First-principles data

In3GaSe3S (No. 156), (0001) in-plane biaxial strain of +1.5%; PET-OMat-S+D3(BJ) (machine-learned potential); E(ε) − E(0): 3.473 meV/atom; avg. in-plane stress (+ = tension): 1.258 GPa
ScInO3 (No. 161), (0001) in-plane biaxial strain of -2.4%; DFT (PBEsol) (remark: doubtful); E(ε) − E(0): 14.88 meV/atom
Mn2SnMoO7 (No. 8), (001) in-plane biaxial strain of -1%; MACE-MPA-0 (machine-learned potential) (remark: doubtful: it relaxed to a cell whose proportions differ from the given one's by over 8%); E(ε) − E(0): 1.519 meV/atom; avg. in-plane stress (+ = tension): -1.527 GPa
MgPd3 (No. 65), -2.4% uniaxial strain parallel to [001]; MACE-MPA-0 (machine-learned potential); E(ε) − E(0): 2.305 meV/atom; applied uniaxial stress (σ > 0 for tension): -2.095 GPa
NbWMo2S8 (Cm), -1.2% uniaxial strain along [010]; PBE+D3(BJ); E(ε) − E(0): 1.846 meV/atom; applied uniaxial stress (σ > 0 for tension): -2.576 GPa
Sr2InTaO6 (No. 12), (100) in-plane biaxial strain of +2%; PET-OMat-S+D3(BJ) (machine-learned potential); E(ε) − E(0): 9.590 meV/atom; avg. in-plane stress (+ = tension): 5.477 GPa
CsCl (No. 221), (110) in-plane biaxial strain of -1.5%; PET-OMAD-S (machine-learned potential); E(ε) − E(0): 1.756 meV/atom; avg. in-plane stress (+ = tension): -0.584 GPa
TaNb2VO10 (No. 6), -2.4% uniaxial strain parallel to [010]; DFT (PBE); E(ε) − E(0): 5.361 meV/atom; applied uniaxial stress (σ > 0 for tension): -4.996 GPa
InGa2Al2Sb5 (No. 44), (100)-plane biaxial strain: +2%, cell clamped out of plane; MACE-MPA-0 (machine-learned potential); E(ε) − E(0): 8.558 meV/atom; avg. in-plane stress (+ = tension): 2.114 GPa
FePd (No. 194), (0001) in-plane biaxial strain of +2%; SevenNet-l3i5 (machine-learned potential); E(ε) − E(0): 6.984 meV/atom; avg. in-plane stress (+ = tension): 3.826 GPa
Nb2VN3 (No. 187), (0001) in-plane biaxial strain of +1.2%; CHGNet 0.3.0 (machine-learned potential); E(ε) − E(0): 3.708 meV/atom; avg. in-plane stress (+ = tension): 3.875 GPa
Zn5S4Se (No. 160), ε = -2.25% along [11-20], all other strain components zero; PET-OMAD-S (machine-learned potential); E(ε) − E(0): 3.846 meV/atom; applied uniaxial stress (σ > 0 for tension): -2.809 GPa